Computed values

Compound  Space group  Method  Result  measured
La8Bi3Sb3  C2  r²SCAN  density 7.36 g/cm^3; energy relative to competing phases 21 meV atom⁻¹; cohesive energy (E$_{coh}$) 4.51 eV/atom; density of states at the Fermi level 0.96 per eV per atom  -
2H-niobium disulphide  P6$_3$/mmc, no. 194  r2SCAN+rVV10  density 4.45 g/cm^3; energy relative to competing phases -2 meV atom⁻¹  density = 4.41 g/cm³ (hexagonal)
Li3YPt2  C2/m  r²SCAN  density 8.24 g/cm^3; energy relative to competing phases 22 meV atom⁻¹; cohesive energy (E$_{coh}$) 4.09 eV/atom; density of states at the Fermi level 0.36 per eV per atom  -
LaIr$_3$Ge$_2$  P6/mmm, no. 191  r²SCAN  density 13.46 g/cm^3; energy relative to competing phases 9 meV atom⁻¹; cohesive energy (E$_{coh}$) 6.23 eV/atom; density of states at the Fermi level 0.22 per eV per atom  -
LiBa3Sn3  C2/m  r2SCAN+rVV10  density 5.10 g/cm^3; energy relative to competing phases 16 meV atom⁻¹; cohesive energy (E$_{coh}$) 3.44 eV/atom; density of states at the Fermi level 0.39 per eV per atom  -
LaMgSb$_2$  P4/nmm, no. 129  r²SCAN  density 5.96 g/cm^3; energy relative to competing phases 77 meV atom⁻¹; cohesive energy (E$_{coh}$) 3.60 eV/atom; density of states at the Fermi level 0.37 per eV per atom  -
B1 cerium monotelluride  -  r2SCAN+rVV10  density 6.76 g/cm^3; energy relative to competing phases -91 meV atom⁻¹; cohesive energy (E$_{coh}$) 5.11 eV/atom; density of states at the Fermi level 1.01 per eV per atom  -
Bi$_2$GeO$_5$  Cmc2$_1$, no. 36  r2SCAN+rVV10  density 8.24 g/cm^3; energy relative to competing phases -2 meV atom⁻¹; cohesive energy (E$_{coh}$) 4.48 eV/atom  -